Calculated properties

formula & functional & remark & Ec − EF at the interface [eV] & EF − Ev at the interface [eV] \\
\hline
tetragonal CsN3(110) with a cubic BaNbO3(100) overlayer & r2SCAN+rVV10 with HSE06 band edges & this method failed a lab check: a barrier's change between two metals on one substrate & 0.87 & 4.54 \\